Within PBE, substitutional Ge on the Ga site (Ge_Ga) in ScInGa2O6 (space group P-3m1) (1 in 6) is found to have a calculated maximum bandgap in the neighbourhood of the Fermi energy of 1.942 eV and a calculated gap between the highest occupied and lowest unoccupied levels of 0.000 eV.

A neutral Ni-on-Se antisite in NiSbSe (space group P213) (24-atom cell) was studied in r2SCAN, where its DOS within ~0.4 eV of E_F equals 0.523 states/eV per atom.

ordered PtGe0.5Si0.5 (space group Pmn21) was studied in PBEsol, where its DOS within ~0.2 eV of E_F equals 0.228 states/eV per atom.

Within PBE+D3(BJ), a neutral Se vacancy (V_Se) in MoNbS2Se2 (space group P-6m2) (24-atom cell) is found to have a DOS within ~0.4 eV of E_F of 0.319 states/eV per atom.

TiGe2O6 (space group C2/c) was studied in PBEsol (remark: doubtful), where its m_h* (harmonic average over directions) equals 2.461 m_e.

SrCdGeTe4 (space group P-42m) was studied in PET-OMat-S+D3(BJ) (machine-learned potential), where its mean atomic volume equals 32.8 Å3/atom.

ordered Ge2.5Si0.5N4 (space group I-4) was studied in PBEsol, where its calculated maximum bandgap in the neighbourhood of the Fermi energy equals 2.240 eV and its calculated gap between the highest occupied and lowest unoccupied levels equals 2.240 eV.

The (110) surface of ScTaGe4 (space group F222) (8.9 Å film) was studied in RPBE, where its work function equals 3.52 eV.

A neutral In-on-Sb antisite (In_Sb) in ordered InP0.5Sb0.5 (space group P-4m2) (32-atom cell, from the pure elements) was studied in PBEsol, where its energy of formation equals 1.41 eV.

Within PBE+D3(BJ), substitutional P on the Se site (P_Se) (site 1 of 2) in ordered TiS0.5SeTe0.5 (space group P-3m1) (8.33% P) is found to have a unit-cell parameter a of 3.431 Å, a length of lattice vector c of 25.17 Å, an avg. dopant–NN distance (3 neighbors) of 2.382 Å and a relative change in volume per atom of -0.532 %.

A freestanding sheet of InSbSeTe2 (space group R3m) (2 layers) was studied in LDA (remark: doubtful), where its EA equals 4.57 eV.

Se3S5 (space group I4/mmm) was studied in PBE (remark: doubtful: the cell and its end members may not have kept one structure), where its mixing energy relative to S and Se in the Cmmm structure equals 7.373 meV/atom.

Within LDA, lanthanum copper oxysulfide (space group P4/nmm) (remark: doubtful: it includes the strain energy of another functional's geometry) is found to have an E_f of -2.22 eV per atom.

Within r2SCAN+rVV10, substitutional Hg on the Ag site (Hg_Ag) in AgCd2CCl (space group Pm) (1 in 6) (remark: doubtful: it includes the strain energy of another functional's geometry) is found to have a ΔE_sub of 0.41 eV.

iron trigallide (space group P42/mnm) was studied in PBEsol, where its calculated band gap equals 0.37 eV.

Within PBE, the (11-20) facet of HfZrVN3 (space group P3m1) (6.3 Å film) (remark: doubtful) is found to have a calculated band gap of 0.00 eV.

Within HSE06+D3(BJ), the (11-20) surface of CdZnS2 (space group P3m1) (3.9 Å film) is found to have an EA of 3.12 eV.

In6Ga6Te2SSe9 (space group P31m) was studied in LDA (remark: doubtful: it includes the strain energy of another functional's geometry), where its E_f equals -0.46 eV per atom.

Within LDA, substitutional Ti on the Hf site (Ti_Hf) (next to 2 C and 4 N) in Hf2CN (space group P-1) (1 in 16) is found to have a DOS within ~0.4 eV of E_F of 0.246 states/eV per atom.

Within r2SCAN, the (010) facet of ordered Ge0.5Sn0.5O2 (space group Cmmm) (10.0 Å film) is found to have an EA of 5.96 eV.

Within PBEsol, Ni substituting for Co in RhCo (space group R-3m) (1 in 16) is found to have a DOS within ~0.4 eV of E_F of 1.431 states/eV per atom, a spin polarisation in the vicinity of the Fermi level of -19.54 % and a maximum site-projected spin moment of 1.731 μB.

Ga10P8SbAs (space group Pm) was studied in PBE (remark: doubtful: the gap is so narrow that the bands may be inverted), where its CBM effective mass equals 0.07 m_e.

Within PBEsol, substitutional Ti on the Zr site (Ti_Zr) (site 2 of 2) in Zr3Ta2C5 (space group C2/m) (1 in 9) (remark: doubtful: it includes the strain energy of another functional's geometry) is found to have a ΔE_sub of 0.36 eV.

The (100) surface of FeB-type HfSi (space group Pnma) (10.3 Å film) was studied in LDA (VWN) (remark: doubtful: it includes the strain energy of another functional's geometry), where its specific surface energy equals 2.75 J m⁻².

Within HSE06@PBE, the (100) facet of ordered Ga0.5Al0.5N (space group Pmn21) (9.5 Å film) is found to have a calculated band gap of 3.57 eV.

Within PBEsol, the neutral O interstitial (O_i) in Ca2AuN (space group P21/m) (32-atom cell) is found to have a maximum displacement of a host atom from its unrelaxed position of 0.364 Å.

tolbachite (cupric chloride) (space group C2/m) was studied in PBE+D3(BJ), where its mean layer spacing equals 5.701 Å.

Within PBE, CSi5 (space group P3m1) is found to have a mean atomic volume of 17.0 Å3/atom.

A (111) film of Sc3Al (about 10 Å thick, with Zr for the outermost Sc) was studied in PBEsol, where its DOS within ~0.2 eV of E_F equals 1.335 states/eV per atom.

A neutral Ga-on-In antisite (Ga_In) (next to 1 As and 3 P) in ordered In0.6Ga0.4P0.6As0.4 (space group Cm) (30-atom cell) was studied in HSE06@PBE, where its calculated maximum bandgap in the neighbourhood of the Fermi energy equals 0.755 eV and its calculated gap between the highest occupied and lowest unoccupied levels equals 0.755 eV.

In experiments on bulk CoSbS (phase not stated), the band gap is 0.69 eV (from high-temperature resistivity, resistivity Arrhenius fit). The (100) facet of costibite (cobalt antimony sulfide) (3.6 Å film) was studied in PBEsol, where its calculated band gap equals 0.22 eV.

Within PBEsol, the (100) surface of Mn2Al5 (space group P4/mbm) (13.2 Å film) (remark: doubtful: it includes the strain energy of another functional's geometry) is found to have a specific surface energy of 1.86 J m⁻².